Task: estimate the r2SCAN molecular dynamics result for a recoil event initiated on the tellurium sublattice of Sb2Te3 (tetradymite structure, PKA bonded to 3 Sb, 140-atom supercell at 0 K, r2SCAN+rVV10 lattice, recoil about 3° off a bond axis, pointing toward that neighbour, 3° from the nearest bond direction, 53° from the c axis, impact parameter 0.2 Å with the Sb atom 3.0 Å ahead).
Answer: farthest excursion of the struck atom (after a recoil of 32.6 eV) 1.56 Å and farthest excursion of the struck atom (after a recoil of 35.7 eV) 1.60 Å

Q: What does r2SCAN molecular dynamics give for a recoil event initiated on the oxygen sublattice of HfO2 (monoclinic baddeleyite, a < b < c, β = 99°, bonded to 4 Hf, 192-atom supercell at 0 K, recoil about 3° off a bond axis, pointing away from that neighbour, 43° from pointing at a bonded neighbour, 129° from the c axis, impact parameter 0.9 Å to the O atom 3.7 Å ahead)?
A: The farthest excursion of the struck atom (after a recoil of 11.9 eV) is 1.80 Å, the farthest excursion of the struck atom (after a recoil of 14.3 eV) is 2.14 Å, the farthest excursion of the struck atom (after a recoil of 17.2 eV) is 2.79 Å, the farthest excursion of the struck atom (after a recoil of 20.6 eV) is 3.74 Å, the farthest excursion of the struck atom (after a recoil of 24.8 eV) is 4.97 Å and the farthest excursion of the struck atom (after a recoil of 29.7 eV) is 5.20 Å.